{"formula": "Pca2₁ ZrO₂(100) with a Fd3̄m YRh₂(100) overlayer", "xc": "r2SCAN+rVV10", "closest atomic contact across the interface [Å]": 2.21, "interfacial dipole shift [eV]": -0.01}
{"formula": "Pnma Sb2S3(100) on I-42d MgGeP2(001)", "xc": "r2SCAN+rVV10 with HSE06 band edges", "barrier height for holes going from Sb₂S₃ to MgGeP₂ [eV]": -0.24, "barrier height for electrons going from MgGeP₂ to Sb₂S₃ [eV]": -0.54}
{"formula": "AlSb₀.₉₃₇₅As₀.₀₆₂₅/GaSb₀.₉₃₇₅As₀.₀₆₂₅ heterojunction on a (110) GaSb substrate", "xc": "HSE06 + spin-orbit coupling", "barrier height for electrons going from AlSb0.9375As0.0625 to GaSb0.9375As0.0625 [eV]": -0.544, "barrier height for holes going from AlSb0.9375As0.0625 to GaSb0.9375As0.0625 [eV]": -0.456, "calculated band gap Eg of AlSb0.9375As0.0625 [eV]": 1.481, "calculated band gap Eg of GaSb0.9375As0.0625 [eV]": 0.481}
{"formula": "4H-SiC with a Si₀.₇Nd₀.₃O₁.₈₅ overlayer", "xc": "dielectric-dependent PBE0", "remark": "a learned potential made the glass; 4f levels left out", "calculated gate dielectric bandgap [eV]": 7.793}
{"formula": "4H-SiC with a Ta₀.₆Hf₀.₄O₂.₃ overlayer", "xc": "r2SCAN with hybrid band edges", "remark": "a learned potential made the glass", "valence band offset (barrier for holes from 4H-SiC into Ta₀.₆Hf₀.₄O₂.₃) [eV]": 2.147}
{"formula": "C2/m Zn2V2O7(110) on P63/mmc BN(0001)", "xc": "r2SCAN+rVV10", "work of separation [J/m^2]": 0.27, "closest atomic contact across the interface [Å]": 2.66, "interfacial dipole shift [eV]": 0.19}
{"formula": "TiAl(101) on LaScO3(100) (orthorhombic perovskite structure)", "xc": "r2SCAN+rVV10", "interfacial distance [Å]": 0.99}
{"formula": "Cmcm BaPd(010) on Pnma BeAl₂O₄(010)", "xc": "r2SCAN+rVV10 with HSE06 band edges", "remark": "this method failed a lab check: a barrier's change between two metals on one substrate", "ΦBn [eV]": 2.97, "ΦBp [eV]": 5.43}
{"formula": "R3̄ MgPdF₆(011̄2) with a C2/c Ta₂O₅(100) overlayer", "xc": "r2SCAN+rVV10", "work of separation [J/m^2]": 0.56, "closest atomic contact across the interface [Å]": 2.22, "interfacial dipole shift [eV]": 0.04}
{"formula": "P4̄m2 Ga₂AsP(112) [zincblende (110)] with a Cmcm HfSi₂(021) overlayer", "xc": "r2SCAN+rVV10", "remark": "this method failed a lab check: work of separation", "work of separation [J/m^2]": 1.21}
{"formula": "Hf₃Ni/Al₂O₃ interface", "xc": "r²SCAN", "remark": "a learned potential made the glass; this method failed a lab check: effective work function on HfO₂", "effective gate work function φm,eff [eV]": 3.680}
{"formula": "Pm-3n Nb3Pt(100) on I41/amd Mg2NF(101)", "xc": "r2SCAN+rVV10 with HSE06 band edges", "remark": "this method failed a lab check: a barrier's change between two metals on one substrate", "ΦBn [eV]": 1.18, "ΦBp [eV]": 2.49}
{"formula": "Mo(110) coating on HfSiO₄(100)", "xc": "r2SCAN+rVV10", "interfacial distance [Å]": 1.97}
{"formula": "Fm3̄m CoO(100) with an I4₁/amd Mo₂N(001) overlayer", "xc": "r2SCAN+rVV10", "remark": "this method failed a lab check: work of separation", "work of separation [J/m^2]": 3.30}
{"formula": "HfOs on AlGaN2(000-1)", "xc": "r2SCAN with HSE06 band edges", "remark": "this method failed its lab check", "ΦBn [eV]": 1.63, "ΦBp [eV]": 2.55}
{"formula": "Pnma PdSi(011) on P212121 BaSiO3(001)", "xc": "r2SCAN+rVV10 with HSE06 band edges", "remark": "this method failed a lab check: a barrier's change between two metals on one substrate", "ΦBn [eV]": 1.61, "ΦBp [eV]": 4.84}